r2SCAN predicts that an excess carbon atom in a-Ru72B28 (one cell, deepest site, nearby atoms: Ru (1.97, 2.00, 2.03, 2.03, 2.11 Å), ZPE omitted) (remark: not checked against measurements; a most stable site has a host atom moved to another place, and a lower one may have been missed; a learned potential made the glass) has an Es at the most stable site per atom (diamond reference) of 0.47 eV.
LAK on r²SCAN geometries gives a Ga atom (with a share of the trapped electrons; neighbours O at 1.82, 1.84 and 1.95 Å; nearest metal In at 2.60 Å; 1.47 Å from the defect) at an O vacancy with one H 3.2 Å away (charge -1; as H on metal; the missing O was bonded to 2 In, 1 Ga and 1 Zn; the metals nearest to the vacant site are Ga at 1.5 Å, In at 1.9 Å, In at 2.1 Å, Ga at 3.7 Å and In at 3.8 Å) in amorphous mixed oxide of indium, gallium and zinc in the atomic proportions 4:1:1 (remark: such values missed their lab check; a learned potential made the glass; it may ionize in a larger cell; metals trap two of the electrons, and in HSE06 such forms are almost never as stable as charge +1; includes a lasting rearrangement of the glass; the sign means little, as η is near 1) a nuclear quadrupole coupling constant C_Q of ⁷¹Ga of 20.5 MHz and a ηQ of 0.88.
G0W0@ωB97X-D3(BJ)//ωB97X-D3(BJ) predicts that gaseous Ti(C5Me5)(OMe) (name: methoxo(pentamethylcyclopentadienyl)titanium) (remark: not checked against measurements) has a vertical ionization energy from occupied level 7 (counted from the HOMO, degenerate levels as one) of 12.5 eV, a vertical ionization energy from occupied level 8 (counted from the HOMO, degenerate levels as one) of 13.3 eV, a vertical ionization energy from occupied level 9 (counted from the HOMO, degenerate levels as one) of 13.9 eV, a vertical ionization energy from occupied level 10 (counted from the HOMO, degenerate levels as one) of 14.4 eV, a vertical ionization energy from occupied level 11 (counted from the HOMO, degenerate levels as one) of 14.4 eV and a vertical ionization energy from occupied level 12 (counted from the HOMO, degenerate levels as one) of 14.5 eV.
r2SCAN gives In2O3 (Ia-3) with Br on 2.08% of the O sites (9.5×10²⁰ cm⁻³) (periodic array of neutral dopants, at the undoped r2SCAN lattice, no spin-orbit coupling) (remark: not checked against measurements) an EF − EC (undoped host with the same number of electrons in jellium) of 1.212 eV.
r2SCAN gives nickel monoaluminide (NiAl) (Pm-3m) (uniaxial strain ⊥ (110), zero transverse strain) an E_strain at tensile strain ε = 1.2% of 1.6 meV/atom, an E_strain at tensile strain ε = 3% of 10.0 meV/atom, an E_strain at tensile strain ε = 6% of 37.3 meV/atom and an E_strain at tensile strain ε = 9% of 78.4 meV/atom.
ωB97X-D3(BJ) gives gaseous BMe3(thf)⁺ (doublet, cation of: trimethyl(tetrahydrofuran)boron) a widest C–B–O angle of 115 degrees.
r2SCAN predicts that Sr replacing Zr next to C replacing O in monoclinic zirconium dioxide (P21/c) (charge -2, on the O site with 4 Zr at 2.15 to 2.27 Å, atom: Sr with 6 O at 2.30 to 2.50 Å and 1 C at 2.54 Å, part of the defect) has a net Bader charge on Sr in the ground state of 1.57 e.
rev-vdW-DF2 predicts that the band of the skeletal bend at CH bonded to two C and O (mixed with the rock of CH3 bonded to C; skeletal bend at Hf bonded to two Cl and three O; 2 modes per cell) at the reacting site after the step O-HfCl3* + iPrOH → O-HfCl2(OiPr)* + HCl (earlier: HfCl4 binds at O-H and loses Cl as HCl) on α-cristobalite SiO2(101) with 4.9 single silanols per nm² (1.6 nm² cell) (remark: not checked against measurements; the product may have lower forms) has an integrated IR absorption intensity per cell, polarised along the surface normal of 13 km/mol.
r²SCAN+rVV10 predicts that the short-circuited Ru(0001)/Pca2_1-HfO2(111)/Ru(0001) heterostructure (6 cation planes thick, hcp Ru strained to fit the film, abrupt single-domain model, polarization counted from cubic fluorite, with 1 O added for each outermost cation at its top interface, polarized away from the top interface) (remark: not checked against measurements) has a polarisation along the film normal at mid-thickness as a proportion of its bulk value of 75 %.
r2SCAN predicts that a Sc vacancy defect in cubic scandia (6-fold O-coordinated Sc site, mean distance 2.12 Å, total magnetic moment 1 μB for q = +2 and 0 μB for q = +1) (remark: the same atoms are lower as another defect; the spin is unsure; may be a broken-symmetry spin state; from an extrapolated curve; such values missed their lab check) has an energy released on relaxing charge state +2 from the equilibrium geometry of charge state +1 to its own of 0.70 eV and a Huang–Rhys factor for lattice relaxation after the charge-state change +1 → +2, evaluated in charge state +2 of 15.
HSE06-D3(BJ)//r²SCAN+rVV10 predicts that the reaction Co* + 2 Cl* + HNMe2(g) → CoCl(NMe2)(g) + HCl(g) at the added Co atom (originally bonded to 4 Cl) on CoCl2(10-14) with a single extra CoCl2 formula unit (simulation cell with a 1.49 nm² cross-section parallel to the surface) (remark: r2SCAN+rVV10 missed its lab check on which materials etch) has a ΔE_overall per atom removed of 2.43 eV.
LAK on r²SCAN+rVV10 geometries predicts that 2H-WSe2 (P63/mmc) with Ti on 12.5% of the W sites (2.0×10²¹ cm⁻³) (bulk layered crystal, periodic array of neutral dopants, at the undoped r2SCAN+rVV10 lattice, no spin-orbit coupling) (remark: not checked against measurements; its carriers are neither clearly free nor bound) has a shift with doping of the lowest-lying state of the split conduction band minimum (CBM) of 0.085 eV, an unfolding weight of the lowest-energy CBM sublevel of 66 %, a shift of the second-lowest split CBM level upon doping of 0.280 eV and an unfolded spectral weight of the second-lowest component of the split conduction band minimum of 23 %.
LDA predicts that Be-doped rock-salt MgO (2 Be replacing Mg in 16 formula units) (one quasi-random supercell, film orientation: (001), biaxial strain: +2%, space group: P1, pseudocubic axes: a ≤ b) (remark: the same calculation in r2SCAN+rVV10 missed its lab check; r2SCAN+rVV10 missed a lab check of how strain shifts anatase's soft mode) has a relative weight of the soft mode in the phonon part of the permittivity (E ∥ a) of 0.20.
r²SCAN on r²SCAN+rVV10 geometries predicts that the adsorbed product of the step O-SnCl3* + H2O → O-SnCl2(OH)* + HCl (earlier: SnCl4 binds at O-H and loses Cl as HCl) on hydroxylated wurtzite ZnO(0001) surface with 5.6 OH per nm² in bridge sites (adsorbate coverage of 0.92 per nm²) (remark: the slab has an unscreened polarization field; the product may have lower forms) has a vacuum level (VL) shift due to the adsorbate, referenced to the adsorbate-free surface of 2.14 eV.
r2SCAN gives an In atom (bonded to 6 O; 3.98 Å from the defect) at interstitial H (charge +1; as a hydroxyl; nearest metals Ga at 2.3 Å, Zn at 2.3 Å, Zn at 2.7 Å, Ga at 2.8 Å and In at 3.0 Å) in a-InGaZnO4 (low density, 5.53 g/cc) (remark: not checked against measurements; a learned potential made the glass; without the cell's charged background, about 0.2 eV higher per unit of positive charge; with the core hole its sign may differ) an In 1s binding energy shift without final-state effects, relative to the In average in the defect-free film of -0.11 eV and an initial-state In 1s core-level shift (CLS) from the same atom's binding energy in the pristine structure of 0.09 eV.
HISS predicts that an O vacancy with added F near the interface of Al2O3 on As-terminated GaAs(001) (1.8 Å into the amorphous Al2O3 from interface 1, the upper As-terminated (001) face of GaAs against Al2O3) (remark: one site in one model; includes a wider rearrangement of the stack; its depth differs with its charge; not checked against measurements) has a binding energy with respect to atomic F (positive = exothermic binding), q = -1 → -1 of 6.49 eV, an energy released on binding a free F atom with the Fermi level in the middle of the GaAs band gap of 5.62 eV and a F binding energy relative to the gas-phase atom (positive when bound, electron chemical potential at the GaAs CBM) of 6.43 eV.